Computed values

| Crystal | Space group | System | Theory | Remark | Result |
|---|---|---|---|---|---|
| reaction NiCp(NO)(g) + 23/4 O2(g) → Ni(s) + 5 CO2(g) + 1/2 N2(g) + 5/2 H2O(g) | - | - | r²SCAN+rVV10//rev-vdW-DF2 | this method missed its lab check, putting depositions too far uphill | reaction energy from total electronic energies -26.34 eV; thermodynamic driving force as ΔG of reaction at 200 °C, each gas at 1 bar -26.88 eV; thermodynamic driving force as ΔG of reaction at 300 °C, each gas at 1 bar -27.02 eV; thermodynamic driving force as ΔG of reaction at 400 °C, each gas at 1 bar -27.17 eV |
| cleavage of the Si–O bond by aqueous H2PO4⁻ in the Si(OSiH3)2(OH)-OH cluster model of SiO2 | - | 3 extra explicit H2O, [etchant] = 1 M, associative pathway | PBE0-D3(BJ)/SMD//B3LYP-D4 | this method missed its lab check | Gibbs free energy barrier at 25 °C (largest rise from the reactants or any preceding minimum) 46.1 kJ mol⁻¹; log10(k_Eyring/s⁻¹) per bond at 25 °C with 1 mol/L etchant 4.7 |
| Si(100)(2×1) with two H atoms per dimer (one on each Si) | - | etch step (*Si)2(*SiH)Si• + BCl3(g) → (*Si)2(*SiH)SiCl + BCl2(g) (the dangling bond taking Cl from BCl3), cell area 1.18 nm² | r²SCAN+rVV10 | this method missed its lab check on barriers; semilocal DFT tends to lower or remove radicals' barriers | ΔE‡ relative to the adsorbed reactants 1.12 eV; transition-state energy relative to the separated reactants 0.60 eV; activation energy of the reverse reaction starting from the adsorbed products 0.04 eV; overall energy barrier (largest increase from any state to a subsequent one, including desorption) 1.30 eV |
| non-crystalline In–Ga–Zn oxide with [In]:[Ga]:[Zn] = 2:1:3 | - | In atom (bonded to 6 O at 2.05 to 2.38 Å), no defects, quench #7 | LAK on r²SCAN geometries | such values missed their lab check, which had only other elements; a learned potential made the glass; the sign means little, as η is near 1 | nuclear quadrupole interaction constant C_Q(¹¹⁵In) -134 MHz |
| HfO2 (amorphous, 6.7 surface F per nm²) | - | Cl atom (in Cl3Si; bonded to Si; one of 3 alike) of reacted SiCl4 (split into Cl3Si (on O) and Cl (on Hf)), at a coverage of 0.84/nm² | r²SCAN on r²SCAN+rVV10 geometries | one small patch, and a learned potential made the glass; the surface is metastable, as it has a lower form; other products may be lower | Bader atomic charge q(Cl) in the electronic ground state -0.72 e; Bader charge on core-ionised Cl, counting the hole's positive charge 0.04 e; number of electrons gained by the adsorbate on core-hole formation from Bader analysis, which overestimates the charge transfer 0.13; spread of the Cl 2p3/2 initial-state shifts across like atoms (highest minus lowest) 0.21 eV |
| wurtzite GaN | P63mc | Ca on Ga's site next to Mn on Ga's site, charge 0, spin 3/2, about Cs symmetry, nucleus: Mn with 4 N at 1.77 to 1.93 Å, part of the defect and with the most spin | HSE06 | not checked against measurements | e²Qq/h (⁵⁵Mn) 73.5 MHz; EFG asymmetry parameter η 0.88 |
| reactant complex (RC) of the protolysis RuO(OH)2F2(g) + H2O(g) → RuO(OH)3F(g) + HF(g) | - | multiplicity: singlet | ωB97X-D3(BJ) | - | entropy relative to the separated reactants at 298 K and 1 bar -122.9 J/(mol K); H–O bond length (additional bond between the reactants) 1.74 Å; Mayer bond order of the additional H–O bond between the two reactants 0.12; Hirshfeld charge of the first reactant fragment -0.08 e |
| bare TiN(100) | - | surface Ti atom (bonded to 5 N, and to C of the adsorbate; 0.1 Å below the adsorbate-free surface's top heavy atom) beside intact adsorbed CF2, coverage 0.86 per nm² | r²SCAN+rVV10 | - | minimum Ti–N bond length 2.00 Å; maximum Ti–N bond length 2.29 Å; Ti–C(ads) bond length 2.12 Å |
| reaction Al(dmap)(CH3)2* → Al(CH3)2* + dmap* on Al/Ni-terminated NiAl(110) precovered with 2.4 dmap per nm² | - | 1.64 nm² cell, dmap: 1-dimethylamino-2-propoxide | optB88-vdW//rev-vdW-DF2 | the same calculation in rev-vdW-DF2 missed its lab check on clean surfaces' barriers; the layer has a lower arrangement that the search missed; the layer rearranges into a higher form than its reference, and a lower one may exist | activation barrier relative to the adsorbed reactant 1.76 eV; apparent activation barrier, referenced to the gas-phase reactant 1.01 eV |
| Mg/Mo co-doped rocksalt GaN with 25% Mg and 8.33% Mo on the cation sites | - | fully relaxed, single Ga32Mg12Mo4N48 SQS | PBEsol | the same calculation in r2SCAN+rVV10 missed its lab check | E − Ewz 376.9 meV per formula unit |
| polar Pca2_1 Hf0.5Zr0.5O2(001) slab between the Ti faces of two TiN(111) electrodes shorted together | - | 8 cation planes thick, ordered alloy, rock-salt TiN strained to fit the film, single domain, polarization counted from cubic fluorite, with Ge in place of all the outermost cations at its top interface, polarized away from the top interface | PBEsol on r²SCAN+rVV10 geometries | not checked against measurements; an interface reacted; the film became distorted at an interface | out-of-plane electric field Ez inside the film (negative if antiparallel to P) -9.8 MV/cm |
| Ruddlesden-Popper form of Ba4Hf3O10 | - | film, (001) orientation, -2% biaxial strain, space group No. 64 (Cmce) | LDA | not checked against measurements | calculated Eg 3.67 eV |